DFT results

| Compound | System | Functional | Remark | Smallest bond length between F of the adsorbate and Si of the surface [Å] |
|---|---|---|---|---|
| F adatom on F-precovered (16.9 per nm²), Si-terminated tetragonal WSi2(112) | 1.24 nm² surface supercell | rev-vdW-DF2 | the surface itself rearranges; the layer rearranges into a lower form than its reference; the layer has a lower arrangement that the search missed; may include a further rebuilding of the surface | 1.58 |